r2SCAN with HSE06 band edges + a polaron self-interaction correction run on 3C-carborundum (F4̄3m), substitutional tungsten impurity at the carbon site (W_C), in the growth that favours it most, with chemical potentials relative to the elements of -0.15 eV for W and -0.2 eV for C (remark: not checked against measurements) finished: defect formation energy at the valence band maximum (q = +1) = 7.04 eV